DFT results

r2SCAN meta-GGA gives a neutral Cu-site vacancy in Cu$_2$GeTe$_2$S [Imm2, #44] (at the Cu-rich extreme) a defect formation energy of 0.52 eV.
HSE06+D3 gives a neutral S vacancy in CaBi2S4 [R-3m] (S-rich) a defect formation energy of 2.07 eV.